First-principles data

Task: estimate the DFT (r2SCAN) result for the asymmetric 26.5° grain boundary (7 -12 4)/(-13 -6 2) (Σ19) in L12 Al3Sc (remark: a lower structure may exist; may depend on the cell's size).
Answer: largest Voronoi-vertex distance to the nearest nucleus 2.31 Å

Q: What does transition-state theory on rev-vdW-DF2//r²SCAN+rVV10 (no better than guessing on published processes) give for the initial uptake of dicarbonyl(cyclopentadienyl)(ethyl)ruthenium after the inhibitor acetic acid (100 Pa; a full layer wherever it stays) on adsorbate-free Ru(0001) against model SiOCH (methylated a-SiO$_{2}$, 2.8 Si-bound CH$_{3}$ and 1.4 OH per square nanometre) (precursor pressure at the surface 10 Pa) (remark: this method missed its lab check on sticking probabilities; first steps on ideal surfaces, not a film's selectivity; one patch of a glass that a learned potential made; the slab may have a lower form; this approach missed its lab check on selectivity; uptake on Ru(0001) is rough)?
A: The log10[uptake rate on Ru(0001) / uptake rate on SiOCH] at 150 °C is -15.7, the log10[uptake rate on Ru(0001) / uptake rate on SiOCH] at 250 °C is -14.0 and the log10[uptake rate on Ru(0001) / uptake rate on SiOCH] at 350 °C is -12.6.

Q: What does optB88-vdW//PBE0-D3(BJ) give for the gas-phase reaction SiH3OCH(CH2N(CH3)2)(CH3) → CH3N(CH3)CH2C(CH3)O + SiH4 (remark: the same calculation in ωB97M-V missed its lab check on main-group barriers)?
A: The ΔH‡ at 298 K for one step is 229.5 kJ/mol.

Q: What does RPBE on rescaled PBEsol geometries give for the solute element Sn at the (111)-oriented free surface of Cu [Fm-3m] (unreconstructed vicinal (332) surface, close-packed B-type steps (triangular microfacet), terrace width 11.7 Å, one Sn per 7.6 Å of step length, relative to Sn substituting for a surface Cu atom at the terrace center) (remark: not checked against measurements; sensitive to the k-mesh)?
A: The site energy of the solute embedded in the step edge in place of one copper atom is -0.20 eV, the site energy for substitution of a top-layer Cu atom at the foot of the step is 0.72 eV, the site energy of the solute adsorbed at the step, with a bulk reservoir for the extra copper atom is 0.10 eV and the energy of the terrace adatom site, with the extra Cu atom at its bulk chemical potential is 0.63 eV.

Q: What does ωB97M-V//ωB97X-D3(BJ) give for gaseous MnMe(CO)2 (name: dicarbonyl(methyl)manganese) (remark: spin-contaminated)?
A: The C 2p character of the excess-electron orbital in the relaxed anion is 45 %, the O 2p character of the excess-electron orbital in the relaxed anion is 25 %, the Mn 3d character of the excess-electron orbital in the relaxed anion is 24 %, the fraction of the excess-electron orbital not spanned by the occupied free-atom shells at the anion equilibrium geometry is 6 % and the rms radius of the added electron's orbital at the anion equilibrium geometry is 1.8 Å.

Q: What does DFT (r2SCAN) give for polar orthorhombic (Pca21) Hf$_{0.5}$Zr$_{0.5}$O$_{2}$ with Ga on 6.25% of the cation sites and compensating vacancies on 1.56% of the O sites ((001) film, -1% biaxial strain, Hf$_{15}$Zr$_{15}$Ga$_{2}$O$_{63}$ SQS cell, homogeneous polarization switching with polar and spacer layers interchanged) (remark: not checked against measurements)?
A: The activation barrier for ferroelectric switching is 44.6 meV per formula unit, the ΔE between final and initial polarization states, E$_{final}$ − E$_{initial}$, with dopants kept on their original sites is 24.0 meV per formula unit and the half of the polarisation reversal 2P_s along the c-axis is 46.6 μC cm⁻².

Q: What does PBEsol + Boltzmann transport with a constant relaxation time give for hexagonal NbSi$_{2}$ (r2SCAN-optimized geometry) (remark: the same calculation in r2SCAN missed its lab check on Hall coefficients for a constant mean free path; the mean Hall coefficient's sign depends on the scattering that is assumed)?
A: The ordinary low-field Hall coefficient R$_{H}$ for B ∥ a at 295 K (negative for electrons) is -2.01 ×10⁻¹⁰ m³/C, the ordinary Hall coefficient R$_{0}$ in the low-field limit (T = 295 K, H ∥ c, negative for electrons) is 2.71 ×10⁻¹⁰ m³/C and the ordinary Hall coefficient R$_{0}$ in the weak-field limit at 295 K, averaged over directions (negative for electron-like carriers) is -0.438 ×10⁻¹⁰ m³/C.

Q: What does r²SCAN+rVV10 give for the reaction Si-Si + HF → Si-F + H-Si of one molecule with one Si-Si bond in amorphous SiC:H with a hydrogen content of 42 at.% (simulation cell Si$_{40}$C$_{44}$H$_{60}$) (single reaction site chosen for low E$_{TS}$, 2.4 Å bond, first shell of attacked Si: 3 C and 1 Si, of leaving Si: 3 C and 1 Si, θ at the leaving atom = 96°, 101° and 118° relative to the bond) (remark: this method missed its lab check on reaction energies; the glass is a bond-switching model)?
A: The G(products) − G(reactants) at 25 °C with each gas at 1 bar is -0.45 eV, the G(products) − G(reactants) at 400 °C with each gas at 1 bar is 0.15 eV and the G(products) − G(reactants) at 900 °C with each gas at 1 bar is 0.93 eV.